Formula; Symmetry; Functional; Bulk elastic modulus [GPa]
NiBeB; Pnma; DFT-r2SCAN; 226
NaIn₂GaF₆; Fm3̄m, #225; DFT-r2SCAN; 51
Rb₂LiBiF₆; Fm3̄m, #225; DFT-r2SCAN; 42
RbMoAs; P6₃/m, #176; DFT-r2SCAN; 18